DFT results

ZnAl₂C in R3̄m / MACE-MPA-0 (machine-learned potential) (remark: without LO-TO splitting) / highest Γ-point phonon frequency: 502 cm^-1
YCu in Cmcm / LDA (VWN) / density of states within about 0.2 eV of the Fermi energy: 0.827 states/eV per atom / average electron speed at the Fermi level: 3.134 10⁵ m/s
TaTiRu₂ in Pmma / DFT (PBEsol) / density of states within about 0.2 eV of the Fermi energy: 0.601 states/eV per atom
Ba₂CaAu in Pmmn / r2SCAN meta-GGA (remark: doubtful) / lattice constant a: 4.255 Å
CH4As2O in P-421m, at 3 GPa / HISS (remark: doubtful) / average electron effective mass: 0.64 mₑ
AuGaCl₄ in P1̄, keeping the HgGaCl₄ lattice / HSEsol / calculated smallest direct gap: 3.443 eV
Hf₂Sn₂S₅Se₃ in Pm / HSE06+D3 / calculated smallest direct gap: 1.287 eV
CsRbNbCl4Br2 in I-4m2, +3% uniaxial strain along [001] / SevenNet-l3i5 (machine-learned potential) / volume per atom: 34.4 Å³ per atom
Sc₄ZrN in C2/c / MACE-MPA-0 (machine-learned potential) / B0: 72 GPa
Cd3Hg4SSe6 in Cm / PET-MAD-S 1.6 (machine-learned potential) (remark: without LO-TO splitting) / highest Γ-point phonon frequency: 258 cm^-1
carbon ditelluride in Pa3̄, under 2 GPa pressure / PET-MAD-S 1.6 (machine-learned potential) (remark: doubtful: it includes the strain energy of another functional's geometry) / enthalpy with the P42/mnm phase taken as zero: -24.31 meV per atom
Ni4Co2AuIn3 in Pm / vdW-DF-cx / calculated Eg: 0.00 eV